Calculated properties

Formula, observed, Theory, Cohesive energy [eV per atom]
rhombohedral antimony triiodide, cohesive energy = 1.73 eV per atom (heats of formation), r2SCAN, 1.95